Calculated properties

Compound; Case; Theory; Remark; Result
bare Pt(111); ordered monolayer of the thiol C2H6S (R-SH → RS* + ½ H2, R = ethyl), 4.28 molecules per nm², 2 per cell; r2SCAN+rVV10 on rev-vdW-DF2 geometries; "this kind of calculation missed its lab check; such changes were mostly too negative"; WF shift vs. uncoated substrate -2.26 eV
bare Rh(111); ordered monolayer of the carboxylic acid C12H24O2 (R-COOH → RCOO* + ½ H2, R = undecyl), 5.36 molecules per nm², 1 per cell; optB88-vdW on rev-vdW-DF2 geometries; "this kind of calculation missed its lab check; such changes were mostly too negative; noisy by about 0.05 eV"; WF shift vs. uncoated substrate -1.71 eV
4H-SiC(0001) with one OH on every top-layer Si atom; ordered monolayer of the aminosilane C16H34F3NSi (O-H* + R-SiMe2(NMe2) → O-SiMe2R* + HNMe2, R = 12,12,12-trifluorododecyl), 1-molecule cell, 3.05 molecules/nm²; rev-vdW-DF2; "this kind of calculation missed its lab check; on the hexagonally stacked one of this polytype's two terraces; such changes were mostly too negative; the uncoated slab has two close forms, which differ in work function; the reference surface relaxed to a lower form"; surface-dipole contribution to the work function change on coating (vacuum-level step, no band bending) 1.12 eV
bare Ni(111) substrate; ordered monolayer of the thiol C11H24S (R-SH → RS* + ½ H2, R = undecyl), 1-molecule cell, 3.85 molecules/nm²; rev-vdW-DF2; "this kind of calculation missed its lab check; such changes were mostly too negative"; WF shift vs. uncoated substrate -1.87 eV